| crystal | system | functional | remark | segregation energy of Y dopants from mid-film sites (negative if energetically favourable) [eV per Y] |
|---|---|---|---|---|
| unsupported (001) nanosheet comprising 6 cationic layers of antipolar Pbca-Hf₀.₅Zr₀.₅O₂ | hkl for a, b, c = 10.0, 5.2, 5.1 Å, Hf and Zr on alternating planes, no adsorbates, 2 Y_Hf and 1 V_O in each 53 Å² surface cell, dopants in the first subsurface cation layer | r2SCAN on r2SCAN+rVV10 geometries | the same calculation in r2SCAN+rVV10 missed its lab check; includes a lasting rearrangement of the host; includes a rearrangement of a face with the dopants in the middle | -0.501 |
| free-standing (101)-oriented anatase TiO₂ film (I41/amd, 6 cation layers thick) | 2×1, bare, 1 Y for Ti and 1 interstitial H per cell (39 Å²), dopants in the topmost cation layer | LDA on r2SCAN+rVV10 geometries | the same calculation in r2SCAN+rVV10 missed its lab check | -0.708 |
| a free-standing (001) film of 6 cation layers cut from monoclinic (P21/c) ZrO2 | 2×1 cell, bare, doped with 1 Y for Zr and 1 interstitial H per 54 Å² cell, dopants in the second cation layer | r2SCAN on r2SCAN+rVV10 geometries | the same calculation in r2SCAN+rVV10 missed its lab check | -0.685 |